First-principles data

Crystal & System & Method & Remark & Vertical charge transition level (charge +2 to +1) above the valence-band maximum of 4H-SiC [eV] & Reorganisation energy released in charge state +1 after vertical charge transition from +2 [eV] & ΔQ between the relaxed geometries of charge states +2 and +1 [amu^½ Å] \\
\hline
C on Si's site near the interface of nitrided SiO2 on the polar faces of 4H-SiC & nitrided SiO$_{2}$/4H-SiC(000$\bar{1}$) interface 2 (C face), 1.9 Å into the a-SiO$_{2}$, site coordinated by 4 O & HSE & one site in one model; this method missed its lab check & 0.95 & 0.72 & 1.4 \\